First-principles data

At the PBEsol on HSE06 geometries level, Ti_Al-S_N in wurtzite aluminum nitride (charge 0, spin 1, about C3v symmetry, nucleus: Ti with 4 N at 2.04 to 2.42 Å and 1 S at 2.35 Å, part of the defect and with the most spin) (remark: transition-metal guests' couplings missed their lab check; much of the isotropic part may be the PAW potential's error; the orbital term is left out, and may be large) shows a ⁴⁷Ti Fermi contact term a_iso of 21.9 MHz. At the DD-PBE0 on HSE06 geometries level, Co on Ti's site in anatase TiO2 (space group I41/amd) (charge +1, spin 1, about Cs symmetry, nucleus: Ti with 6 O at 1.94 to 2.00 Å, 3.01 Å from the atom with the most spin) (remark: hardly checked against measurements for such a metal; a lower, rearranged state exists) shows a ⁴⁷Ti Fermi contact term a_iso of -1.31 MHz and an A_dip(⁴⁷Ti) (A∥ = A_iso + 2A_dip) of -0.18 MHz. According to r2SCAN on HSE06 geometries, the point defect Au_Ti in tetragonal strontium titanium oxide (charge 0, spin 1/2, about C1 symmetry, nucleus: Ti with 6 O at 1.83 to 2.02 Å, 3.95 Å from the atom with the most spin) (remark: hardly checked against measurements for such a metal; this charge is never the stable one; some of the distortion may be the host's own; in a test radical the isotropic part was over 25% off the all-electron value) has a ⁴⁷Ti Fermi contact term a_iso of -14.6 MHz and an A_dip(⁴⁷Ti) (A∥ = A_iso + 2A_dip) of -2.35 MHz. At the r2SCAN on HSE06 geometries level, Ti_Hf-N_O in baddeleyite-type hafnium dioxide (charge +2, spin 1/2, on the O site with 3 Hf at a mean 2.08 Å, about C1 symmetry, nucleus: Ti with 6 O at 1.92 to 2.26 Å and 1 N at 2.01 Å, part of the defect, 2.01 Å from the atom with the most spin) (remark: transition-metal guests' couplings missed their lab check; much of the isotropic part may be the PAW potential's error; the orbital term is left out, and may be large; in a test radical the isotropic part was over 25% off the all-electron value) shows a ⁴⁷Ti Fermi contact term a_iso of 3.39 MHz. At the r2SCAN on HSE06 geometries level, Ti_Hf-Mg_Hf in ordered Hf0.5Zr0.5O2 (space group Pc, monoclinic) (polar orthorhombic phase, Hf and Zr in alternate (001) planes, charge -1, spin 1/2, about C1 symmetry, nucleus: Ti with 7 O at 1.78 to 2.57 Å, part of the defect, 3.8 Å from the atom with the most spin) (remark: transition-metal guests' couplings missed their lab check; this charge is never the stable one; in a test radical the isotropic part was over 25% off the all-electron value) shows a ⁴⁷Ti Fermi contact term a_iso of 0.34 MHz and an A_dip(⁴⁷Ti) (A∥ = A_iso + 2A_dip) of -0.06 MHz.